First-principles data

## Au3AgZn4 intermetallic [R-3m, No. 166]
DFT (r2SCAN) results
lowest ω_opt(Γ) (< 0 if imaginary): 38.90 cm-1

## calcium platinum selenide (Ca2PtSe) [R-3m, No. 166], lattice parameters set to Ba2PtSe values
hybrid DFT (HSE06) results
calculated smallest direct gap: 1.523 eV

## Hf3Zn intermetallic [Pm-3m, No. 221]
DFT-LDA results
volume per atom: 19 Å³/atom

## Mg2HfO4 [Fd-3m]
DFT (r2SCAN) results
volume per atom: 11 Å³/atom

## Pb7S5SeTe [R3m, No. 160]
DFT (r2SCAN) results
remark: doubtful
electron effective mass: 0.18 mₑ

## ScSeF [P6_3/mmc, No. 194], lattice parameters set to YSeF values
TASK results
calculated smallest direct gap: 1.944 eV

## Pd4AgAl5 intermetallic [P4/mmm, No. 123]
DFT (PBEsol) results
formation energy from the elements: -0.7 eV atom⁻¹

## NiGeSb [R-3m]
SCAN results
D(E) averaged from about 0.2 eV below to about 0.2 eV above E_F: 0.310 states/eV per atom

## silver zinc bromide (Ag2ZnBr4) [I-4, No. 82]
HISS+SOC results
volume per atom: 31 Å³/atom

## Ra4S3O [C2/m]
PET-MAD-S 1.6+D3(BJ) (machine-learned potential) results
volume per atom: 33 Å³/atom

## AgAl3 intermetallic [Pmmm, No. 47]
PET-OMAD-S (machine-learned potential) results
G_Hill: 28.54 GPa
Young's modulus (Voigt–Reuss–Hill average): 77.35 GPa
Poisson's ratio ν_H in the Hill approximation: 0.355
polycrystalline longitudinal elastic wave velocity v_l: 5.131 km s⁻¹
polycrystalline transverse sound velocity: 2.433 km s⁻¹
Debye temperature derived from elastic moduli: 321.7 K

## PtNiCuAl3 intermetallic [P3m1, No. 156]
MACE-MPA-0 (machine-learned potential) results
formation energy from the elements: -0.6 eV atom⁻¹

## CaTi2Au3 intermetallic [P4/mmm, No. 123]
DFT (r2SCAN) results
magnetization M: 0.4 μ_B/atom

## IrRhCdGa intermetallic [F-43m, No. 216]
DFT (PBEsol) results
volume per atom: 15 Å³/atom

## ScAlN2 [C2/m]
WC results
remark: doubtful: it includes the strain energy of another functional's geometry
formation energy from the elements: -1.9 eV atom⁻¹

## Cu2CdGeSe3Te [Cm], +0.5% uniaxial strain along [010]
hybrid DFT (HSE06) results
calculated smallest direct gap: 0.814 eV
E_strain: 0.129 meV per atom
uniaxial stress σ (positive in tension): 0.341 GPa